DFT results

r²SCAN+rVV10 predicts that isolated zirconium atom on a free-standing hexagonal BN monolayer with a single boron vacancy (remark: not checked against measurements; leaving the opening costs more) has a barrier to pass through the sheet from where it lands of 2.15 eV.
scalar-relativistic MP2 predicts that an isolated Si⁰–Cr⁰ atom pair (lowest state found, referenced to the free atoms) (remark: not checked against measurements) has an interaction energy (1.1 Å apart) of 39.12 eV, an interaction energy (1.2 Å apart) of 25.31 eV, an interaction energy (1.3 Å apart) of 16.32 eV, an interaction energy (1.4 Å apart) of 10.51 eV, an interaction energy (1.5 Å apart) of 6.669 eV and an interaction energy (1.6 Å apart) of 2.841 eV.